DFT results

Formula & Space group & System & Functional & Remark & Result \\
\hline
RhLaTeO$_6$ & P-31c & hole transport & r2SCAN with spin–orbit coupling & The holes are so heavy that they may hop rather than move in bands, which the calculation assumes & Seebeck coefficient (1e+18 cm⁻³ doping, 900 K) 892 uV/K; Seebeck coefficient (1e+19 cm⁻³ doping, 900 K) 693 uV/K; Seebeck coefficient (1e+20 cm⁻³ doping, 900 K) 495 uV/K; Seebeck coefficient (1e+21 cm⁻³ doping, 900 K) 296 uV/K \\
Be$_2$MgAs$_2$ & P-3m1 & hole transport & HSE06 with spin–orbit coupling & - & Seebeck coefficient (1e+18 cm⁻³ doping, 900 K) 477 uV/K; Seebeck coefficient (1e+19 cm⁻³ doping, 900 K) 391 uV/K; Seebeck coefficient (1e+20 cm⁻³ doping, 900 K) 217 uV/K; Seebeck coefficient (1e+21 cm⁻³ doping, 900 K) 92 uV/K \\
BaSrC$_2$O$_6$ & C2/c & CB electrons & HSE06 with spin–orbit coupling & - & Seebeck coefficient (1e+18 cm⁻³ doping, 900 K) -682 uV/K; Seebeck coefficient (1e+19 cm⁻³ doping, 900 K) -484 uV/K; Seebeck coefficient (1e+20 cm⁻³ doping, 900 K) -288 uV/K; Seebeck coefficient (1e+21 cm⁻³ doping, 900 K) -109 uV/K \\
monoclinic BaBiO3 & C2/m & holes & HSE06 with spin–orbit coupling & - & Seebeck coefficient (1e+18 cm⁻³ doping, 900 K) -52 uV/K; Seebeck coefficient (1e+19 cm⁻³ doping, 900 K) 359 uV/K; Seebeck coefficient (1e+20 cm⁻³ doping, 900 K) 324 uV/K; Seebeck coefficient (1e+21 cm⁻³ doping, 900 K) 129 uV/K \\
wurtzite-stannite ZnAg$_2$SiS$_4$ & - & CB electrons & r2SCAN with spin–orbit coupling & - & Seebeck coefficient (1e+18 cm⁻³ doping, 900 K) -454 uV/K; Seebeck coefficient (1e+19 cm⁻³ doping, 900 K) -261 uV/K; Seebeck coefficient (1e+20 cm⁻³ doping, 900 K) -103 uV/K \\
CuBiO$_2$ & C2/m & CB electrons & HSE06 with spin–orbit coupling & - & Seebeck coefficient (1e+18 cm⁻³ doping, 900 K) -536 uV/K; Seebeck coefficient (1e+19 cm⁻³ doping, 900 K) -339 uV/K; Seebeck coefficient (1e+20 cm⁻³ doping, 900 K) -158 uV/K \\
ScBiBa$_2$O$_5$ & Cmc2$_1$ & hole transport & HSE06 with spin–orbit coupling & The holes are so heavy that they may hop rather than move in bands, which the calculation assumes & Seebeck coefficient (1e+18 cm⁻³ doping, 900 K) 838 uV/K; Seebeck coefficient (1e+19 cm⁻³ doping, 900 K) 640 uV/K; Seebeck coefficient (1e+20 cm⁻³ doping, 900 K) 441 uV/K; Seebeck coefficient (1e+21 cm⁻³ doping, 900 K) 240 uV/K \\
potassium dawsonite (KAl(CO$_3$)(OH)$_2$) & - & hole transport & HSE06 with spin–orbit coupling & - & Seebeck coefficient (1e+18 cm⁻³ doping, 900 K) 806 uV/K; Seebeck coefficient (1e+19 cm⁻³ doping, 900 K) 608 uV/K; Seebeck coefficient (1e+20 cm⁻³ doping, 900 K) 410 uV/K; Seebeck coefficient (1e+21 cm⁻³ doping, 900 K) 214 uV/K \\
albite (AlNaSi$_3$O$_8$) & - & CB electrons & r2SCAN with spin–orbit coupling & - & Seebeck coefficient (1e+18 cm⁻³ doping, 900 K) -545 uV/K; Seebeck coefficient (1e+19 cm⁻³ doping, 900 K) -348 uV/K; Seebeck coefficient (1e+20 cm⁻³ doping, 900 K) -164 uV/K \\
rock-salt zinc monoxide & - & CB electrons & r2SCAN with spin–orbit coupling & - & Seebeck coefficient (1e+18 cm⁻³ doping, 900 K) -442 uV/K; Seebeck coefficient (1e+19 cm⁻³ doping, 900 K) -249 uV/K; Seebeck coefficient (1e+20 cm⁻³ doping, 900 K) -92 uV/K \\
CuS2F & C2221 & holes & r2SCAN with spin–orbit coupling & The undoped crystal's own electrons and holes change the coefficient by 10 μV/K or more up to 10²¹ per cm³ at 300 K, up to 10²¹ at 600 K and up to 10²¹ at 900 K, and the second set's often at heavier doping and lower temperature too. Those values, of which some even have their sign reversed, hang on the overlap, and on giving electrons and holes the same relaxation time. r2SCAN can close a real gap. HSE06 gives these bands no gap & Seebeck coefficient (1e+18 cm⁻³ doping, 900 K) -12 uV/K; Seebeck coefficient (1e+19 cm⁻³ doping, 900 K) -12 uV/K; Seebeck coefficient (1e+20 cm⁻³ doping, 900 K) -12 uV/K; Seebeck coefficient (1e+21 cm⁻³ doping, 900 K) -6 uV/K \\
rubidium tetrafluoroaluminate (RbAlF$_4$) & P4/mbm & CB electrons & r2SCAN with spin–orbit coupling & - & Seebeck coefficient (1e+18 cm⁻³ doping, 900 K) -547 uV/K; Seebeck coefficient (1e+19 cm⁻³ doping, 900 K) -350 uV/K; Seebeck coefficient (1e+20 cm⁻³ doping, 900 K) -166 uV/K \\
HoLiO$_2$ & P2$_1$/c & CB electrons & r2SCAN with spin–orbit coupling & - & Seebeck coefficient (1e+18 cm⁻³ doping, 900 K) -540 uV/K; Seebeck coefficient (1e+19 cm⁻³ doping, 900 K) -343 uV/K; Seebeck coefficient (1e+20 cm⁻³ doping, 900 K) -161 uV/K \\
HfRuIrAl & F-43m & holes & HSE06 with spin–orbit coupling & - & Seebeck coefficient (1e+18 cm⁻³ doping, 900 K) 57 uV/K; Seebeck coefficient (1e+19 cm⁻³ doping, 900 K) 205 uV/K; Seebeck coefficient (1e+20 cm⁻³ doping, 900 K) 146 uV/K \\
Ag2CuSbS4 & I-42m & electrons & HSE06 with spin–orbit coupling & - & Seebeck coefficient (1e+18 cm⁻³ doping, 900 K) -341 uV/K; Seebeck coefficient (1e+19 cm⁻³ doping, 900 K) -284 uV/K; Seebeck coefficient (1e+20 cm⁻³ doping, 900 K) -166 uV/K \\
RbAsF6 & R-3 & holes & r2SCAN with spin–orbit coupling & The holes are so heavy that they may hop rather than move in bands, which the calculation assumes & Seebeck coefficient (1e+18 cm⁻³ doping, 900 K) 938 uV/K; Seebeck coefficient (1e+19 cm⁻³ doping, 900 K) 740 uV/K; Seebeck coefficient (1e+20 cm⁻³ doping, 900 K) 541 uV/K; Seebeck coefficient (1e+21 cm⁻³ doping, 900 K) 342 uV/K \\